Simulation summary

Q: What does v2-sregTM give for Ca-site Mg (Mg_{Ca}) in hexagonal ZnCa (P6_3/mmc) (Mg doping level: 6.25%)?
A: The density of states N(E) averaged over approximately E_F ± 0.4 eV is 0.724 states/eV per atom.

Task: estimate the HSE06 hybrid DFT result for Nb-site vanadium (next to 2 Au and 12 Nb) in tetragonal Au2Nb3 (I4/mmm) (site fraction 1/15).
Answer: density of states N(E) averaged over approximately E_F ± 0.4 eV 0.505 states/eV per atom

Task: estimate the vdW-DF result for Sn-site Ga (Ga_{Sn}) in tetragonal SnMnFe2N (P4/mmm) (Ga doping level: 25%) (remark: doubtful).
Answer: density of states N(E) averaged over approximately E_F ± 0.4 eV 1.022 states/eV per atom, spin polarization near E_F -28.44 % and total spin moment m_s of the cell 11.97 μ_B

Task: estimate the r2SCAN+rVV10 result for tetragonal ZnAu3Y4 (P4/mmm).
Answer: density of states N(E) averaged over approximately E_F ± 0.4 eV 0.588 states/eV per atom

Task: estimate the DFT-LDA result for rhombohedral Nb2Ta3V2C7 (R3m).
Answer: density of states N(E) averaged over approximately E_F ± 0.4 eV 0.405 states/eV per atom

Task: estimate the LAK result for Mg-site Li (Li_{Mg}) (8-fold site) in hexagonal Au3Mg5 (P6_3/mcm) (site fraction 1/20) (remark: doubtful).
Answer: density of states N(E) averaged over approximately E_F ± 0.4 eV 0.294 states/eV per atom

Q: What does HSE06 hybrid DFT give for the neutral Si vacancy (V_{Si}) in cubic AlCoSi (F-43m) (24 atoms per supercell)?
A: The density of states N(E) averaged over approximately E_F ± 0.4 eV is 0.448 states/eV per atom.

Task: estimate the DFT (PBEsol) result for Cu substituting for V in alpha-Sr2VO4 (I4/mmm) (1 in 5).
Answer: density of states N(E) averaged over approximately E_F ± 0.4 eV 0.357 states/eV per atom, spin polarization near E_F 15.94 %, total spin moment m_s of the cell 2.017 μ_B and highest spin moment of any atom 0.430 μ_B

Q: What does HSE06 hybrid DFT give for neutral Sc on the Ge site (Sc_{Ge}) in tetragonal Zn2ScGe (P4/mmm) (32 atoms per supercell)?
A: The density of states N(E) averaged over approximately E_F ± 0.4 eV is 0.327 states/eV per atom.

Q: What does AM05 give for the neutral W vacancy (V_{W}) (site 1 of 2) in hP16-WB3 (P6_3/mmc) (48 atoms per supercell)?
A: The density of states N(E) averaged over approximately E_F ± 0.4 eV is 0.260 states/eV per atom.

Q: What does r2SCAN meta-GGA give for orthorhombic GaFrP (Immm)?
A: The density of states N(E) averaged over approximately E_F ± 0.4 eV is 0.200 states/eV per atom.

Task: estimate the AM05 result for PdPtNi4B2 (Amm2).
Answer: density of states N(E) averaged over approximately E_F ± 0.4 eV 0.747 states/eV per atom

Q: What does r2SCAN meta-GGA give for neutral Pt on the Fe site (Pt_{Fe}) (site 3 of 3) in cubic PtCoFe14 (Pm-3m) (32 atoms per supercell)?
A: The density of states N(E) averaged over approximately E_F ± 0.4 eV is 0.487 states/eV per atom, the spin polarization near E_F is -45.88 %, the total spin moment m_s of the cell is 78.56 μ_B and the highest spin moment of any atom is 2.944 μ_B.

Task: estimate the WC result for Au-site Pt (Pt_{Au}) (14-fold site) in rhombohedral CuAu3Mg4 (R-3m) (site fraction 1/12).
Answer: density of states N(E) averaged over approximately E_F ± 0.4 eV 0.274 states/eV per atom

Task: estimate the r2SCAN+SOC result for Sr substituting for Ba in BaMg5Al2 (Immm) (25% Sr).
Answer: density of states N(E) averaged over approximately E_F ± 0.4 eV 0.384 states/eV per atom

Q: What does r2SCAN+SOC give for In-site Sn (Sn_{In}) in orthorhombic Bi5InLa2 (Cmmm) (site fraction 1/4)?
A: The density of states N(E) averaged over approximately E_F ± 0.4 eV is 0.612 states/eV per atom.

Q: What does r2SCAN meta-GGA give for monoclinic MnY2Si2 (C2/m)?
A: The density of states N(E) averaged over approximately E_F ± 0.4 eV is 0.403 states/eV per atom and the highest spin moment of any atom is 3.594 μ_B.

Task: estimate the HSE06 hybrid DFT result for the neutral Al vacancy (V_{Al}) in cubic Al4TaHf (F-43m) (24 atoms per supercell).
Answer: density of states N(E) averaged over approximately E_F ± 0.4 eV 0.229 states/eV per atom

Task: estimate the r2SCAN+D3(BJ) result for the neutral Pt vacancy (V_{Pt}) (13-fold site) in hexagonal Pt8SrBaB2 (P6/mmm) (36 atoms per supercell).
Answer: density of states N(E) averaged over approximately E_F ± 0.4 eV 0.464 states/eV per atom

Q: What does HSE03 give for Sn3InGe11C3 (P1) (middle pair)?
A: The density of states N(E) averaged over approximately E_F ± 0.4 eV is 0.109 states/eV per atom.

Q: What does r2SCAN meta-GGA give for the neutral C vacancy (V_{C}) (next to 3 Al and 3 Nb) in rhombohedral Nb3Al4C6 (R-3m) (52 atoms per supercell)?
A: The density of states N(E) averaged over approximately E_F ± 0.4 eV is 0.248 states/eV per atom.

Q: What does HSE06 hybrid DFT give for Ti-site Zr (Zr_{Ti}) in Cu3Au-type Pt3Ti (Zr doping level: 12.5%)?
A: The density of states N(E) averaged over approximately E_F ± 0.4 eV is 0.301 states/eV per atom.

Task: estimate the mBEEF result for Se-site P (P_{Se}) (site 4 of 4) in a sheet of TaZr3Se8 (P doping level: 4.17%).
Answer: density of states N(E) averaged over approximately E_F ± 0.4 eV 0.295 states/eV per atom

Task: estimate the DFT-LDA result for ZrSn3S5Te3 (P3m1).
Answer: density of states N(E) averaged over approximately E_F ± 0.4 eV 0.278 states/eV per atom